Computed values

HfZrO4 in Pc, F on O's site, polar orthorhombic phase, Hf and Zr in alternate (001) planes, charge 0, spin 1/2, on the O site with 1 Hf and 2 Zr at a mean 2.11 Å, about C1 symmetry, nucleus: O with 2 Hf at 2.13 to 2.18 Å and 2 Zr at 2.14 to 2.18 Å, 2.18 Å from the atom with the most spin by r2SCAN on HSE06 geometries => quadrupole coupling eQVzz/h of ¹⁷O -0.84 MHz, net spin on the atom (in its Voronoi cell) 0.076 electrons
quartz (SiO2) in P3221, trigonal, defect pair of Cu in an interstitial position and a N dopant on an O site, charge +1, spin 1/2, about C1 symmetry, nucleus: O with 2 Si at 1.64 to 1.67 Å and 1 Cu at 2.20 Å, 2.2 Å from the atom with the most spin by r2SCAN on HSE06 geometries (remark: the sign means little, as η is near 1) => quadrupole coupling eQVzz/h of ¹⁷O -4.50 MHz
alpha-Al2O3 in R-3c, C on Al's site, charge +3, spin 1, about C1 symmetry, nucleus: O with 3 Al at 1.88 to 2.00 Å, with the most spin, mean of 2 alike by r2SCAN on HSE06 geometries => quadrupole coupling eQVzz/h of ¹⁷O -10.1 MHz, net spin on the atom (in its Voronoi cell) 0.664 electrons
rutile TiO2 in P42/mnm, Cu on Ti's site, charge +2, spin 5/2, about C1 symmetry, nucleus: O with 3 Ti at 1.92 to 2.09 Å, 3.49 Å from the atom with the most spin, mean of 2 alike by r2SCAN on HSE06 geometries (remark: a lower, rearranged state exists) => quadrupole coupling eQVzz/h of ¹⁷O -1.59 MHz, net spin on the atom (in its Voronoi cell) 0.082 electrons
m-HfO2, Cr dopant on a Hf site, charge -1, spin 3/2, about C1 symmetry, nucleus: O with 1 Cr at 2.04 Å and 2 Hf at 2.05 to 2.12 Å, 2.04 Å from the atom with the most spin by r2SCAN on HSE06 geometries => quadrupole coupling eQVzz/h of ¹⁷O -2.60 MHz, net spin on the atom (in its Voronoi cell) 0.017 electrons
cubic Y2O3 in Ia-3, vacancy of O next to a vacancy of O, charge -1, spin 1/2, about C2 symmetry, nucleus: O with 4 Y at 2.22 to 2.34 Å, 2.34 Å from the atom with the most spin, mean of 2 alike by r2SCAN on HSE06 geometries => quadrupole coupling eQVzz/h of ¹⁷O -1.13 MHz, net spin on the atom (in its Voronoi cell) 0.054 electrons
baddeleyite (ZrO2), As dopant on a Zr site, charge -2, spin 1/2, about C1 symmetry, nucleus: O with 3 Zr at 2.06 to 2.17 Å, 3.34 Å from the atom with the most spin by HSE06 (remark: this charge is never the stable one; the sign means little, as η is near 1) => quadrupole coupling eQVzz/h of ¹⁷O -0.71 MHz, field-gradient asymmetry η 0.95
monoclinic Ga2O3, interstitial Ga, charge +2, spin 1/2, about Cs symmetry, nucleus: O with 3 Ga at 1.80 to 1.92 Å, 5.07 Å from the atom with the most spin, mean of 2 alike by r2SCAN on HSE06 geometries (remark: this charge is never the stable one) => quadrupole coupling eQVzz/h of ¹⁷O 6.59 MHz, net spin on the atom (in its Voronoi cell) 0.003 electrons
MgO, P dopant on an O site, charge +2, spin 1/2, about C2 symmetry, nucleus: O with 6 Mg at 1.94 to 2.14 Å, 3.15 Å from the atom with the most spin, mean of 2 alike by r2SCAN on HSE06 geometries (remark: this charge is never the stable one) => quadrupole coupling eQVzz/h of ¹⁷O 1.18 MHz, net spin on the atom (in its Voronoi cell) -0.002 electrons
bixbyite In2O3 in Ia-3, cubic, N dopant on an O site, charge 0, spin 1/2, about C1 symmetry, nucleus: O with 4 In at 2.11 to 2.27 Å, 2.88 Å from the atom with the most spin by PBEsol on HSE06 geometries (remark: the sign means little, as η is near 1) => quadrupole coupling eQVzz/h of ¹⁷O -2.40 MHz
tetragonal SrTiO3 in I4/mcm, vacancy of Ti, charge -3, spin 1/2, about C1 symmetry, nucleus: O with 2 Ti at 1.90 to 2.06 Å and 3 Sr at 2.68 to 2.83 Å, 5.12 Å from the atom with the most spin by r2SCAN on HSE06 geometries (remark: this charge is never the stable one; some of the distortion may be the host's own) => quadrupole coupling eQVzz/h of ¹⁷O -0.87 MHz, net spin on the atom (in its Voronoi cell) 0.027 electrons
hexagonal La2O3, defect pair of a vacancy on the O sublattice and a vacancy on the O sublattice, charge -3, spin 3/2, on the O site with 4 La at a mean 2.39 Å and the O site with 4 La at a mean 2.39 Å, about C2h symmetry, nucleus: O with 4 La at 2.35 to 2.45 Å, 4.59 Å from the atom with the most spin, mean of 2 alike by HSE06 (remark: the ground state is unsure; the sign means little, as η is near 1) => quadrupole coupling eQVzz/h of ¹⁷O -0.66 MHz, field-gradient asymmetry η 0.91
ZnO, N dopant on an O site, charge 0, spin 1/2, about Cs symmetry, nucleus: O with 4 Zn at 1.97 to 1.99 Å, 3.16 Å from the atom with the most spin, mean of 2 alike by r2SCAN on HSE06 geometries (remark: its structure isn't quite that of the measured centre) => quadrupole coupling eQVzz/h of ¹⁷O -0.31 MHz, net spin on the atom (in its Voronoi cell) 0.031 electrons
AlN, O in an interstitial position, charge -1, spin 1/2, about Cs symmetry, nucleus: O with 3 Al at 1.73 to 1.96 Å, part of the defect, 2.03 Å from the atom with the most spin by r2SCAN on HSE06 geometries (remark: this charge is never the stable one) => quadrupole coupling eQVzz/h of ¹⁷O -2.64 MHz, net spin on the atom (in its Voronoi cell) 0.237 electrons
quartz-type GeO2, F dopant on an O site, charge 0, spin 1/2, about C1 symmetry, nucleus: O with 2 Ge at 1.73 to 1.74 Å, 4.14 Å from the atom with the most spin by r2SCAN on HSE06 geometries (remark: this charge is never the stable one) => quadrupole coupling eQVzz/h of ¹⁷O -6.94 MHz, net spin on the atom (in its Voronoi cell) 0.008 electrons
HfSiO4 in I41/amd, N on O's site next to interstitial H, charge +1, spin 1/2, about C1 symmetry, nucleus: O with 1 Si at 1.61 Å and 2 Hf at 2.18 to 2.26 Å, 2.54 Å from the atom with the most spin by r2SCAN on HSE06 geometries (remark: this charge is never the stable one) => quadrupole coupling eQVzz/h of ¹⁷O 3.23 MHz, net spin on the atom (in its Voronoi cell) 0.045 electrons
InGaZnO4 in P2/m, monoclinic, P dopant on an O site, Ga and Zn ordered in rows, charge 0, spin 1/2, on the O site with 2 Ga and 2 Zn at a mean 2.03 Å, about Cs symmetry, nucleus: O with 1 Ga at 1.90 Å and 3 In at 2.18 to 2.24 Å, 3.09 Å from the atom with the most spin, mean of 2 alike by r2SCAN on HSE06 geometries (remark: this charge is never the stable one) => quadrupole coupling eQVzz/h of ¹⁷O -1.61 MHz, net spin on the atom (in its Voronoi cell) 0.024 electrons